Calculated properties

F$_{7}$Ni$_{2}$Y (space group P2$_{1}$) / r²SCAN+U / volume 11.7 Å³/atom
HfN$_{3}$Ta (space group Cmcm) / B3LYP / calculated least direct gap 1.01 eV / density 11.81 g/cm³ / energy above competing phases 97 meV/atom